Calculated properties

compound & symmetry & functional & remark & result & observed \\
\hline
C$_{8}$H$_{8}$N$_{2}$Na$_{2}$O$_{14}$U & No. 2 & r2SCAN+U & - & maximum phonon frequency 3769 cm^-1; highest Γ-point LO phonon wavenumber 3769 cm^-1; DOS-weighted average phonon frequency ω$_{av}$ 836 cm^-1; equivalent Debye temperature for the first phonon frequency moment 1603 K; largest phonon band gap 1713 cm^-1; energy of zero-point lattice vibrations 155.4 meV atom⁻¹ & - \\
YBCO-124 (Ba2YCu4O8) & - & r²SCAN & may be too low, without LO-TO splitting & maximum phonon frequency 613 cm^-1 & - \\
Sr$_{4}$MgSi$_{2}$N$_{6}$ & No. 70 & r²SCAN & - & maximum phonon frequency 927 cm^-1; highest Γ-point LO phonon wavenumber 927 cm^-1; DOS-weighted average phonon frequency ω$_{av}$ 369 cm^-1; equivalent Debye temperature for the first phonon frequency moment 707 K; largest phonon band gap 83 cm^-1; energy of zero-point lattice vibrations 68.5 meV atom⁻¹ & - \\
As$_{2}$O$_{5}$ & No. 92 & r²SCAN & - & maximum phonon frequency 971 cm^-1; DOS-weighted average phonon frequency ω$_{av}$ 452 cm^-1; equivalent Debye temperature for the first phonon frequency moment 868 K; largest phonon band gap 59 cm^-1; energy of zero-point lattice vibrations 84.1 meV atom⁻¹; specific heat capacity at constant volume c$_{V}$ (T = 298 K) 0.514 kJ/(kg K) & As2O5 (P212121): Debye temperature 240 K (calorimetric, Debye fit near T = 0.3 theta) \\
Cs$_{2}$LiLuCl$_{6}$ & No. 225 & r2SCAN+rVV10 & - & maximum phonon frequency 298 cm^-1; DOS-weighted average phonon frequency ω$_{av}$ 134 cm^-1; equivalent Debye temperature for the first phonon frequency moment 258 K; largest phonon band gap 51 cm^-1; energy of zero-point lattice vibrations 25.0 meV atom⁻¹; specific heat capacity at constant volume c$_{V}$ (T = 298 K) 0.361 kJ/(kg K) & - \\
BaSi2As2 & P42mc & r2SCAN+rVV10 & - & maximum phonon frequency 458 cm^-1; DOS-weighted average phonon frequency ω$_{av}$ 205 cm^-1; equivalent Debye temperature for the first phonon frequency moment 392 K; largest phonon band gap 40 cm^-1; energy of zero-point lattice vibrations 38.0 meV atom⁻¹; specific heat capacity at constant volume c$_{V}$ (T = 298 K) 0.327 kJ/(kg K) & - \\
SrSnOSe & No. 62 & r2SCAN+rVV10 & - & maximum phonon frequency 598 cm^-1; highest Γ-point LO phonon wavenumber 598 cm^-1 & - \\
Sr2MnHfO6 & I4/m & r2SCAN+U & - & maximum phonon frequency 829 cm^-1; DOS-weighted average phonon frequency ω$_{av}$ 326 cm^-1; equivalent Debye temperature for the first phonon frequency moment 625 K; largest phonon band gap 105 cm^-1; energy of zero-point lattice vibrations 60.6 meV atom⁻¹; specific heat capacity at constant volume c$_{V}$ (T = 298 K) 0.392 kJ/(kg K) & - \\
Mg$_{2}$FeTeO$_{6}$ & No. 1 & r2SCAN+U & - & maximum phonon frequency 732 cm^-1; highest Γ-point LO phonon wavenumber 731 cm^-1; DOS-weighted average phonon frequency ω$_{av}$ 388 cm^-1; equivalent Debye temperature for the first phonon frequency moment 745 K; largest phonon band gap 20 cm^-1; energy of zero-point lattice vibrations 72.2 meV atom⁻¹ & - \\
SnSiP3 & Pnma & r²SCAN & - & maximum phonon frequency 483 cm^-1; DOS-weighted average phonon frequency ω$_{av}$ 249 cm^-1; equivalent Debye temperature for the first phonon frequency moment 477 K; largest phonon band gap 45 cm^-1; energy of zero-point lattice vibrations 46.2 meV atom⁻¹; specific heat capacity at constant volume c$_{V}$ (T = 298 K) 0.451 kJ/(kg K) & - \\
Bi$_{4}$MgO$_{9}$ & No. 13 & r²SCAN & - & maximum phonon frequency 671 cm^-1; DOS-weighted average phonon frequency ω$_{av}$ 299 cm^-1; equivalent Debye temperature for the first phonon frequency moment 573 K; largest phonon band gap 0 cm^-1; energy of zero-point lattice vibrations 55.5 meV atom⁻¹; specific heat capacity at constant volume c$_{V}$ (T = 298 K) 0.283 kJ/(kg K) & - \\
LuNiO3 & P21/c & r2SCAN+U & may be too low, without LO-TO splitting & maximum phonon frequency 608 cm^-1 & - \\
PdV$_{2}$O$_{6}$ & No. 15 & r²SCAN & - & maximum phonon frequency 990 cm^-1; highest Γ-point LO phonon wavenumber 986 cm^-1; DOS-weighted average phonon frequency ω$_{av}$ 398 cm^-1; equivalent Debye temperature for the first phonon frequency moment 763 K; largest phonon band gap 53 cm^-1; energy of zero-point lattice vibrations 74.0 meV atom⁻¹ & - \\
LaMoN3 & R3c & r²SCAN & - & maximum phonon frequency 942 cm^-1; DOS-weighted average phonon frequency ω$_{av}$ 354 cm^-1; equivalent Debye temperature for the first phonon frequency moment 680 K; largest phonon band gap 91 cm^-1; energy of zero-point lattice vibrations 65.9 meV atom⁻¹; specific heat capacity at constant volume c$_{V}$ (T = 298 K) 0.345 kJ/(kg K) & - \\
BiInSe$_{2}$ & No. 160 & r2SCAN+rVV10 & - & maximum phonon frequency 169 cm^-1; highest Γ-point LO phonon wavenumber 165 cm^-1; DOS-weighted average phonon frequency ω$_{av}$ 87 cm^-1; equivalent Debye temperature for the first phonon frequency moment 168 K; largest phonon band gap 0 cm^-1; energy of zero-point lattice vibrations 16.2 meV atom⁻¹ & - \\
Tl$_{2}$PaF$_{7}$ & No. 15 & r²SCAN & - & maximum phonon frequency 536 cm^-1 & - \\
Ti5Si3 & P63/mcm & r²SCAN & - & maximum phonon frequency 451 cm^-1; DOS-weighted average phonon frequency ω$_{av}$ 269 cm^-1; equivalent Debye temperature for the first phonon frequency moment 515 K; largest phonon band gap 0 cm^-1; energy of zero-point lattice vibrations 49.9 meV atom⁻¹; specific heat capacity at constant volume c$_{V}$ (T = 298 K) 0.532 kJ/(kg K) & Debye temperature 506 K \\
Cs$_{3}$BiO$_{3}$ & No. 198 & r2SCAN+rVV10 & - & maximum phonon frequency 607 cm^-1; highest Γ-point LO phonon wavenumber 607 cm^-1; DOS-weighted average phonon frequency ω$_{av}$ 176 cm^-1; equivalent Debye temperature for the first phonon frequency moment 337 K; largest phonon band gap 216 cm^-1; energy of zero-point lattice vibrations 32.7 meV atom⁻¹ & - \\
BeCdSn$_{2}$As$_{4}$ & No. 82 & r2SCAN+rVV10 & - & maximum phonon frequency 488 cm^-1; highest Γ-point LO phonon wavenumber 488 cm^-1; DOS-weighted average phonon frequency ω$_{av}$ 187 cm^-1; equivalent Debye temperature for the first phonon frequency moment 359 K; largest phonon band gap 199 cm^-1; energy of zero-point lattice vibrations 34.8 meV atom⁻¹ & - \\
ZnSiF$_{6}$ & No. 148 & r²SCAN & - & maximum phonon frequency 851 cm^-1; highest Γ-point LO phonon wavenumber 850 cm^-1; DOS-weighted average phonon frequency ω$_{av}$ 367 cm^-1; equivalent Debye temperature for the first phonon frequency moment 704 K; largest phonon band gap 92 cm^-1; energy of zero-point lattice vibrations 68.3 meV atom⁻¹ & - \\
Ca$_{5}$N$_{2}$Se$_{2}$ & No. 12 & r²SCAN & - & maximum phonon frequency 494 cm^-1; highest Γ-point LO phonon wavenumber 489 cm^-1; DOS-weighted average phonon frequency ω$_{av}$ 211 cm^-1; equivalent Debye temperature for the first phonon frequency moment 406 K; largest phonon band gap 0 cm^-1; energy of zero-point lattice vibrations 39.3 meV atom⁻¹ & - \\
MgSiAsP & No. 24 & r²SCAN & - & maximum phonon frequency 492 cm^-1; highest Γ-point LO phonon wavenumber 492 cm^-1; DOS-weighted average phonon frequency ω$_{av}$ 262 cm^-1; equivalent Debye temperature for the first phonon frequency moment 502 K; largest phonon band gap 12 cm^-1; energy of zero-point lattice vibrations 48.6 meV atom⁻¹ & - \\
In2HfSe3 & P21/m & r2SCAN+rVV10 & may be too low, without LO-TO splitting & maximum phonon frequency 210 cm^-1 & - \\
scheelite-type CaMoO$_{4}$ & No. 88 & r²SCAN & - & maximum phonon frequency 916 cm^-1; highest Γ-point LO phonon wavenumber 916 cm^-1; DOS-weighted average phonon frequency ω$_{av}$ 377 cm^-1; equivalent Debye temperature for the first phonon frequency moment 722 K; largest phonon band gap 330 cm^-1; energy of zero-point lattice vibrations 70.0 meV atom⁻¹ & Debye temperature 432.8 K (298 K, from elastic constants, Hill average from single-crystal elastic constants, ultrasonic pulse) \\
C3H6LiO7P & P-1 & r2SCAN+rVV10 & - & maximum phonon frequency 3647 cm^-1; highest Γ-point LO phonon wavenumber 3647 cm^-1; DOS-weighted average phonon frequency ω$_{av}$ 948 cm^-1; equivalent Debye temperature for the first phonon frequency moment 1818 K; largest phonon band gap 1081 cm^-1; energy of zero-point lattice vibrations 176.3 meV atom⁻¹ & - \\
Y$_{2}$MnSe$_{4}$ & No. 227 & r2SCAN+rVV10 & - & maximum phonon frequency 249 cm^-1; highest Γ-point LO phonon wavenumber 249 cm^-1; DOS-weighted average phonon frequency ω$_{av}$ 141 cm^-1; equivalent Debye temperature for the first phonon frequency moment 270 K; largest phonon band gap 0 cm^-1; energy of zero-point lattice vibrations 26.2 meV atom⁻¹ & - \\
Pb$_{2}$ZrTiO$_{6}$ & No. 99 & r²SCAN & - & maximum phonon frequency 857 cm^-1; highest Γ-point LO phonon wavenumber 809 cm^-1; DOS-weighted average phonon frequency ω$_{av}$ 293 cm^-1; equivalent Debye temperature for the first phonon frequency moment 561 K; largest phonon band gap 22 cm^-1; energy of zero-point lattice vibrations 54.4 meV atom⁻¹ & - \\
La$_{3}$AsO$_{3}$ & No. 12 & r²SCAN & - & maximum phonon frequency 549 cm^-1; highest Γ-point LO phonon wavenumber 547 cm^-1; DOS-weighted average phonon frequency ω$_{av}$ 214 cm^-1; equivalent Debye temperature for the first phonon frequency moment 410 K; largest phonon band gap 0 cm^-1; energy of zero-point lattice vibrations 39.7 meV atom⁻¹ & - \\
Ca2PtRhO6 & C2/m & r²SCAN & may be too low, without LO-TO splitting & maximum phonon frequency 668 cm^-1 & - \\
Mg$_{2}$GaSbO$_{6}$ & No. 146 & r²SCAN & - & maximum phonon frequency 753 cm^-1; highest Γ-point LO phonon wavenumber 753 cm^-1; DOS-weighted average phonon frequency ω$_{av}$ 399 cm^-1; equivalent Debye temperature for the first phonon frequency moment 766 K; largest phonon band gap 42 cm^-1; energy of zero-point lattice vibrations 74.2 meV atom⁻¹ & - \\
CaYBiSe4 & P2/m & r2SCAN+rVV10 & - & maximum phonon frequency 245 cm^-1; highest Γ-point LO phonon wavenumber 245 cm^-1; DOS-weighted average phonon frequency ω$_{av}$ 128 cm^-1; equivalent Debye temperature for the first phonon frequency moment 246 K; largest phonon band gap 0 cm^-1; energy of zero-point lattice vibrations 23.9 meV atom⁻¹ & - \\
Ba$_{2}$Ni$_{3}$F$_{10}$ & No. 12 & r2SCAN+U & - & maximum phonon frequency 523 cm^-1; highest Γ-point LO phonon wavenumber 523 cm^-1; DOS-weighted average phonon frequency ω$_{av}$ 247 cm^-1; equivalent Debye temperature for the first phonon frequency moment 473 K; largest phonon band gap 0 cm^-1; energy of zero-point lattice vibrations 45.9 meV atom⁻¹ & - \\